At the r2SCAN+rVV10 level, a P6/mmm MgB₂(101̄1)/Pmmn TaNi₃(010) junction shows a work of interfacial separation of 4.08 J/m^2, a minimum distance across the interface d_min of 1.92 angstrom and a V_CPD of -1.18 eV. At the r2SCAN+rVV10 level, P312 SrGeTeO6(0001) on R-3 ZnTiO3(0001) shows a work of interfacial separation of 1.17 J/m^2, a minimum distance across the interface d_min of 1.95 angstrom and an interfacial dipole shift of -2.89 eV. At the r2SCAN+rVV10 level, a P6₃mc GaN(112̄0)/P6₃/mmc AgCoO₂(0001) junction shows a work of interfacial separation of 1.80 J/m^2, a minimum distance across the interface d_min of 2.06 angstrom and an interfacial dipole shift of -0.00921 eV. At the r2SCAN+rVV10 level, an Aea2 Si₂CN₄(100)/P4₂/mnm MnO₂(100) junction shows a work of interfacial separation of 1.84 J/m^2, a minimum distance across the interface d_min of 1.66 angstrom and an interfacial dipole shift of -0.0309 eV.